Calculated properties

Q: What does PBEsol on HSE06 geometries give for Al on Zr's site in monoclinic ZrO2 (space group P21/c) (charge 0, spin 1/2, about C1 symmetry, nucleus: O with 1 Al at 2.11 Å and 2 Zr at 2.32 to 2.34 Å, with the most spin) (remark: a lower, rearranged state exists)?
A: The ¹⁷O isotropic hyperfine coupling constant is -25.5 MHz, the uniaxial hyperfine constant b of the oxygen-17 nucleus (A∥ = a + 2b) is -92.8 MHz, the ¹⁷O quadrupolar coupling constant C_Q is -9.54 MHz and the Voronoi atomic spin population ρ is 0.645 electrons.

Q: What does r2SCAN+rVV10 give for an originally bare a-InGaZnO4 slab with 3.4 S atoms/nm² substituted on O sites (surface area of 1.16 nm² per cell) (remark: from a provisional projection; one patch of a glass that a learned potential made)?
A: The mean S-In ICOHP (added S bonded to 1 Ga and 1 In) is -5.36 eV, the mean S-In bond order ICOBI (added S bonded to 1 Ga and 1 In) is 0.90, the mean S-Ga ICOHP (added S bonded to 1 Ga and 1 In) is -6.88 eV and the mean S-Ga bond order ICOBI (added S bonded to 1 Ga and 1 In) is 1.01.

Task: estimate the r2SCAN+rVV10 result for a 4-atom tantalum nucleus on the clean GaN(10-10) surface (remark: this method missed its lab check; reactions weren't searched for, so a lower one may exist).
Answer: relative energy of the surface-bond-cleaving geometry versus the lowest-lying intact geometry -1.93 eV

Q: What does DFT (r2SCAN) give for a Ga atom (bonded to 4 O; 3.86 Å from the defect) at an O vacancy (charge +2; the missing O was bonded to 2 In and 1 Ga; nearest metals In at 2.0 Å, In at 2.4 Å, Ga at 2.6 Å, Ga at 3.0 Å and Ga at 3.4 Å) in amorphous In-Ga-Zn oxide (In:Ga:Zn = 3:2:1) (remark: not checked against measurements; a learned potential made the glass; without the cell's charged background, about 0.2 eV higher per unit of positive charge; with the core hole its sign may differ)?
A: The Ga 1s binding energy shift in the initial-state approximation, relative to the Ga mean in the pristine film is -0.04 eV and the ΔE_B(Ga 1s, initial state) with respect to the same site in the defect-free cell is -0.01 eV.

Task: estimate the DD-PBE0 on HSE06 geometries result for Si on Hf's site next to a vacancy of O in monoclinic HfO2 (space group P21/c) (charge -1, spin 1/2, on the O site with 3 Hf at a mean 2.08 Å, about C1 symmetry, nucleus: Hf with 6 O at 2.02 to 2.27 Å and 1 Si at 2.75 Å, 2.75 Å from the atom with the most spin) (remark: the isotropic part lacks core polarization).
Answer: isotropic hyperfine coupling constant of ¹⁷⁷Hf 42.8 MHz and dipolar ¹⁷⁷Hf hyperfine coupling constant T (A∥ = a_iso + 2T) 8.27 MHz

Task: estimate the r2SCAN+rVV10//rev-vdW-DF2 result for B6C (space group Cmcm, no. 63) (remark: not checked against measurements).
Answer: ΔG_f(200 °C), harmonic approximation -0.048 eV per atom, ΔG_f(300 °C), harmonic approximation -0.048 eV per atom and ΔG_f(400 °C), harmonic approximation -0.049 eV per atom

Task: estimate the DFT-PBEsol result for antisite disorder in Al3Ta (space group I4/mmm) (D022 structure, long-range order parameter 0.00, where 1 is ordered and 0 random) (remark: a cell changed shape, which a film might not allow).
Answer: shortest Ta–Ta distance 2.70 Å, shortest Ta–Al distance 2.69 Å and shortest Al–Al distance 2.68 Å

Q: What does DFT-PBEsol give for Al replacing In in bixbyite indium oxide (+2 charge state, on the S6 indium site) (remark: rough, as an atom is too loosely held to be harmonic)?
A: The on-site spring constant k_min of aluminum in the most compliant direction is 8.2 eV/Å², the Al self-force constant in the principal direction of intermediate stiffness is 17.8 eV/Å² and the on-site spring constant k_max of aluminum in the direction of greatest stiffness is 23.0 eV/Å².

Q: What does ωB97M-V//ωB97X-D3(BJ) give for gaseous Hf(OMe) (name: methoxohafnium) (remark: not checked against measurements)?
A: The IP_ad is 6.11 eV.

Task: estimate the rev-vdW-DF2//r2SCAN+rVV10 result for 1,2,4-triazole adsorbed on diamond(100)-(2×1), with one H on each dimer atom (coverage 0.99 per nm², intact) (remark: not checked against measurements).
Answer: E_slab+ads − E_slab − E_ads,free -0.29 eV

Q: What does ωB97M(2)//PBE0-D3(BJ) give for the gas-phase reaction SiMe2F2 → SiMe2F + F?
A: The bond dissociation enthalpy, ΔH_298 is 679.4 kJ mol⁻¹.

Q: What does DFT-PBEsol give for the band of the bend of OH bonded to Hf and Si (mixed with the bend of OH bonded to Si; motion of the slab's own bonds; the higher in wavenumber of 2 such; 2 modes per cell) at the reacting site before the step Hf-O-H* + HfCl4 → Hf-O-HfCl3* + HCl (earlier: HfCl4 binds at O-H and loses Cl as HCl, then H2O replaces the grafted group's Cl with OH, releasing HCl (three times)) on α-cristobalite SiO2(101) with a single-silanol density of 4.9 nm⁻² (in-plane cell area of 1.6 nm²) (remark: not checked against measurements)?
A: The surface-normal component of the infrared intensity per cell is 270 km/mol.

Task: estimate the hybrid DFT (HSE06) result for the Zr-vacancy pair (Zr_Al–V_N) in wurtzite aluminum nitride (space group P63mc, no. 186) (lowest formation energy configuration for each q) (remark: not checked against measurements).
Answer: change in defect formation energy at -1.5% volumetric strain under hydrostatic deformation, charge state +1, Fermi level at the VBM 109 meV, change in defect formation energy at +1.5% volumetric strain under hydrostatic deformation, charge state +1, Fermi level at the VBM -112 meV, change in defect formation energy at -2% biaxial strain in the (001) plane for charge state +1, with the Fermi level at the VBM 69 meV, change in defect formation energy at +2% biaxial strain in the (001) plane for charge state +1, with the Fermi level at the VBM -124 meV, change in defect formation energy at -1% strain under uniaxial stress along [100] for charge state +1, most favorable orientation, Fermi level at the VBM -18 meV and change in defect formation energy at +1% strain under uniaxial stress along [100] for charge state +1, most favorable orientation, Fermi level at the VBM -30 meV

Task: estimate the ωB97X-D3(BJ) result for gaseous ClCN⁻ (doublet, anion of: cyanogen chloride).
Answer: net atomic charge of chlorine in the Hirshfeld scheme -0.42 e, net atomic charge of carbon in the Hirshfeld scheme -0.16 e, net atomic charge of nitrogen in the Hirshfeld scheme -0.42 e, Hirshfeld spin density on Cl 0.53, Hirshfeld spin density on C 0.45 and Hirshfeld spin density on N 0.02

Q: What does transition-state theory on optB88-vdW//r2SCAN+rVV10 give for the reaction Cl* + SiH3Me → H* + SiH2MeCl (SiH3Me = methylsilane) on Si(100)-(2×1), with one Cl on each dimer atom (1.18 nm² cell, gas at 10 Pa) (remark: r2SCAN+rVV10 missed its lab check on sticking probabilities)?
A: The k_B T² d ln k/dT for the reaction from the adsorbed state at 250 °C is 1.42 eV, the base-10 logarithm of the unimolecular rate constant from the adsorbed state in s⁻¹ at 250 °C is -2.8, the log10(k_−1/s⁻¹) for the reverse step at 250 °C is -0.1 and the log10 of the reactive uptake coefficient at 250 °C is -15.8.

Task: estimate the DD-RSH-CAM result for interstitial Ti in disilicon dinitride oxide (space group Cmc21, no. 36) (remark: a lower state may be missing; a further charge may be stable; this method missed its lab check).
Answer: highest stable defect charge state 3 e

Q: What does ωB97M-V//ωB97X-D3(BJ) give for gaseous Zr(CF3)(OMe)3 (name: trimethoxo(trifluoromethyl)zirconium)?
A: The zirconium 4d content of the orbital containing the added electron in the relaxed negative ion is 67 %, the zirconium 5s content of the orbital containing the added electron in the relaxed negative ion is 23 %, the oxygen 2p content of the orbital containing the added electron in the relaxed negative ion is 4 % and the RMS orbital radius of the additional electron in the relaxed negative ion is 1.8 Å.

Task: estimate the optB88-vdW//r2SCAN+rVV10 result for the reaction H2 → H* + H* on bare Ru(0001) (1.01 nm² cell) (remark: r2SCAN+rVV10 missed its lab check on barriers; the adsorbed molecule has a nearly broken bond).
Answer: surface reaction barrier starting from the adsorbed state 0.04 eV

Task: estimate the transition-state theory on rev-vdW-DF2//r2SCAN+rVV10 result for the reaction C11H19O2* + H2 → Hthd + H* at a full inhibitor layer of 2,2,6,6-tetramethyl-3,5-heptanedione (enol) (bound by Hthd → C11H19O2* + ½ H2; 1.3 per nm²) on clean Cu(111) (10 Pa gas pressure, 1.48 nm² cell) (remark: r2SCAN+rVV10 missed its lab check on layers' densities and losses).
Answer: log10(net TOF / s⁻¹) at 150 °C, without competing reactions -1.4, log10(net TOF / s⁻¹) at 250 °C, without competing reactions -0.6, log10(net TOF / s⁻¹) at 350 °C, without competing reactions 0.0 and log10(net TOF / s⁻¹) at 450 °C, without competing reactions 0.4

Task: estimate the r2SCAN with spin–orbit coupling + Boltzmann transport with a constant mean free path result for Ca3Ir4Si4 (space group I-43m, no. 217) (crystal structure from r2SCAN) (remark: not checked against measurements).
Answer: three-axis average of the transverse orbital MR at a field-mean free path product of 100 T nm 2.8 %, three-axis average of the transverse orbital MR at a field-mean free path product of 1000 T nm 62 %, orbital Δρ/ρ (B ∥ I, three-axis average, Bℓ = 100 T nm) 1.7 % and orbital Δρ/ρ (B ∥ I, three-axis average, Bℓ = 1000 T nm) 28 %

Task: estimate the LAK on r2SCAN geometries result for an O atom (bonded to 3 Ga at 1.84 to 1.92 Å) in amorphous Ga-Zn-O with Ga:Zn = 5:1 (defect-free, melt-quenched sample 1) (remark: such values missed their lab check; a learned potential made the glass).
Answer: nuclear quadrupole coupling constant C_Q of ¹⁷O 4.58 MHz

Q: What does r2SCAN+rVV10 give for a Ta atom (in Cl4Ta; bonded to 4 Cl, and to 2 Si and 2 Ti of the surface) of reacted TaCl5 (split into Cl4Ta (on Si and Ti) and Cl (on Ti)) on TiSi2(001) (Strukturbericht C54, clean surface) (at a coverage of 0.64/nm²) (remark: the thin slab distorts; the surface is metastable, as it has a lower form; other products may be lower)?
A: The Ta-Cl bond length (min) is 2.43 Å, the longest Ta–Cl bond length is 2.53 Å, the closest Ta–Si contact distance to the surface is 2.50 Å, the d_max(Ta–Si) to the surface is 2.51 Å, the adsorbate–substrate bond distance d(Ta–Ti) is 3.08 Å and the height above the topmost non-hydrogen atom of the adsorbate-free surface is 2.0 Å.

Task: estimate the DFT (r2SCAN) result for a Si₂Ge≡Ge• centre near the SiO2/relaxed Si0.25Ge0.75(001) interface (1.4 Å into the Si0.25Ge0.75 from interface 1, Fermi level at the VBM of Si0.25Ge0.75, against H2 molecules) (remark: one site in one model; not checked against measurements).
Answer: E^f (q = +1), H-passivated site as reference 1.05 eV, E^f (q = 0), H-passivated site as reference 0.77 eV and E^f (q = -1), H-passivated site as reference 1.05 eV

Task: estimate the DFT-PBEsol result for the open step along [11-2] on the (111) surface of Ir (space group Fm-3m) (unreconstructed, one layer high, from the vicinal (243) surface with terraces 8.1 Å wide).
Answer: E_step(unrelaxed) − E_step(relaxed) per step period 317 meV, number of missing neighbors within 3.25 Å per step period, in excess of those of the terraces 4, period along the step edge 4.70 Å and step height 2.21 Å